crystal & symmetry & functional & computed band gap [eV] \\
\hline
PdNiGe & P4/nmm, #129 & DFT-r2SCAN & 0.0 \\
Al$_4$Ta$_3$NbO$_{16}$ & C2, #5 & DFT-HSE06 & 4.8 \\
Cd$_3$Sn$_3$S$_4$Se$_2$ & C2/m, #12 & MGGAC & 0.6 \\
BaMn$_2$Sn$_2$ & I4/mmm, #139 & DFT-HSE06 & 0.0 \\